Ru(0001)-(2×2) with 0.25 ML of O in hcp sites, C atom (bonded to 3 H and N; one of 6 alike) of intact adsorbed SiH(NMe2)3, coverage 0.99 per nm² by PBEsol ΔSCF on r²SCAN+rVV10 geometries (remark: its lab check passed, but had no case like this; at best metastable, as a reacted form is lower; the hole is probably overscreened in this small cell) -> core-level C 1s binding energy (from the Fermi level, calibrated to one measured line) 286.11 eV
Ag4 Sc1 in I4/m, no. 87, r2SCAN structure by LAK -> product ρλ of resistivity and mean free path (constant mean free path, along a) 16.6 ×10⁻¹⁶ Ω m², product ρλ of resistivity and mean free path (constant mean free path, along c) 15.7 ×10⁻¹⁶ Ω m², product ρλ of resistivity and mean free path (constant mean free path, from the conductivity's mean over directions) 16.3 ×10⁻¹⁶ Ω m²
isolated neutral Sb–Ba atom pair, lowest electronic state found, relative to the separate atoms by scalar-relativistic ωB97M-V (remark: not checked against measurements) -> interaction energy (1.4 Å apart) 74.52 eV, interaction energy (1.5 Å apart) 52.61 eV, interaction energy (1.6 Å apart) 36.84 eV, interaction energy (1.8 Å apart) 17.69 eV, interaction energy (2 Å apart) 8.074 eV, interaction energy (2.2 Å apart) 2.991 eV
Si, S<sub>Si</sub>-Cl<sub>i</sub>, charge +1, Cs symmetry, atom: the defect's S, with 3 Si and 1 Cl as neighbours by r²SCAN -> on-site force constant (stiffest axis, with all other atoms held) 11.1 eV/Å², on-site force constant (middle axis, with all other atoms held) 7.93 eV/Å², on-site force constant (softest axis, with all other atoms held) 7.65 eV/Å²
outward diffusion of C at the Al-terminated θ-CuAl2(001) surface, 1.4 C atoms/nm², from its most stable site 2.15 to 4.3 Å deep to that up to 2.15 Å deep by r²SCAN+rVV10 on rescaled rev-vdW-DF2 geometries (remark: not checked against measurements) -> overall barrier (without zero-point energy) 0.67 eV
Fe on W's site beside a vacancy of S in free-standing monolayer 2H-WS2 by rev-vdW-DF2 (remark: a lower bound, as the guest's own compounds aren't counted; not checked against measurements) -> formation energy when neutral (W-rich, with Fe from bcc Fe) 3.16 eV, formation energy when neutral (S-rich, with Fe from bcc Fe) 1.92 eV
Si–O bond cleavage in Si(OSiH<sub>3</sub>)<sub>2</sub>(OH)-OSiH<sub>3</sub> (a cluster model of SiO<sub>2</sub>) by HF together with H<sub>3</sub>O⁺ in aqueous solution, 3 further explicit waters, etchant at 1 mol/L, its parts already together, associative path by r²SCAN-D4/SMD//B3LYP-D4 (remark: this method missed its lab check; in ωB97M-V/SMD it lies below a neighboring minimum, so is no barrier from that side) -> Gibbs energy of the third transition state relative to the separated reactants (Si-O breaks, 25 °C) 43.3 kJ/mol
Al1 Ni1 in Pm-3m, no. 221, interstitial S diffusion by PBEsol on rescaled r²SCAN geometries (remark: not checked against measurements; the small cell strains the saddle, raising its energy) -> migration barrier for diffusion in three dimensions (without zero-point energy) 0.43 eV, migration barrier for diffusion in three dimensions (with zero-point energy from r2SCAN) 0.42 eV
CaSi in Cmcm, off-center Cl on Si's site by LAK + defect scattering theory (remark: not checked against measurements) -> residual resistivity in the dilute limit (averaged over directions) 56.6 μΩ cm per at.%
Si2 Ta1 in P6<sub>2</sub>22, no. 180, Mo solute, rich limits set by the pure elements or spontaneous vacancies, ignoring other compounds by RPBE on r²SCAN geometries (remark: the same calculation in r2SCAN missed its lab check; this route is in doubt) -> equilibrium activation energy of diffusion by Ta vacancies, from its most stable site (Ta-rich) 8.29 eV, equilibrium activation energy of diffusion by Ta vacancies, from its most stable site (Si-rich) 6.95 eV
polar Pca2₁ phase of ZrO<sub>2</sub> with 9.38 cat.% Mn and compensating vacancies on 4.69% of O sites, stress-free, one quasi-random Zr29Mn3O61 cell, single domain, axis 1 the long one and 3 along the polarization as counted from fluorite by LDA (remark: not checked against measurements; a more distorted form of the stress-free polar phase is lower) -> piezoelectric constant e33 -0.61 C/m², piezoelectric constant e31 0.82 C/m², piezoelectric constant e32 -0.94 C/m², piezoelectric constant e15 0.33 C/m², piezoelectric constant e24 0.99 C/m²
zinc blende SiC, V<sub>Si</sub>-H<sub>i</sub>, 3C polytype, charge -1, spin 1, about C3v symmetry, nucleus: Si with 4 C at 1.83 to 1.91 Å, 1.83 Å from the atom with the most spin, mean of 6 alike by PBEsol on HSE06 geometries (remark: the isotropic part lacks core polarization) -> isotropic ²⁹Si hyperfine coupling a 8.05 MHz, axial ²⁹Si hyperfine coupling b (A∥ = a + 2b) -0.42 MHz
gas-phase reaction MoOF4 + SiF(OH)(OSiH3)2 → Mo(OSiF(OSiH3)2)(OH)F4, second reactant: a molecular model of a silanol beside a fluoride; surface modeled: silica by ωB97X-D3(BJ) -> activation entropy at 298 K and 1 bar (from separated reactants, singlet path) -207.4 J/(mol K), zero-point contribution to the activation enthalpy (from separated reactants, singlet path) -5.1 kJ/mol
amorphous Al2O3 with 7.2 OH per nm², MoCl5 adsorbed on a full inhibitor layer of methanethiol (bound by MeSH + OH* → CH3S* + H2O; 4.5 per nm²), less one molecule per cell,, 1.11 nm² cell by optB88-vdW//r²SCAN+rVV10 (remark: not checked against measurements; includes a rearrangement of the surface; one patch of a glass that a learned potential made; the slab has a lower form) -> molecular adsorption energy (negative if bound) -1.75 eV
β-Si3N4 in P63/m, Ag migration by the interstitial mechanism, path: the lowest for long-range travel along one line, charge 0 by r²SCAN (remark: not checked against measurements) -> migration barrier 0.09 eV, migration volume (positive if pressure raises the barrier) 0.0 Å³
RuAl in Pm-3m, in tension along [211], other stresses relaxed by PBEsol (remark: past the first instability in r2SCAN) -> true tensile stress (at 15% tensile strain) 25.4 GPa, true tensile stress (at 17.5% tensile strain) 26.2 GPa, true tensile stress (at 20% tensile strain) 26.5 GPa, true tensile stress (at 22.5% tensile strain) 26.2 GPa, true tensile stress (at 25% tensile strain) 25.7 GPa